Formula & Symmetry & Case & Theory & Surface energy [J/m²] \\
\hline
orthorhombic ZrNiGe & Pnma & (201) face, no spin & r2SCAN & 2.12 \\
MnP-type ZrTe & - & (111) face & r2SCAN & 0.92 \\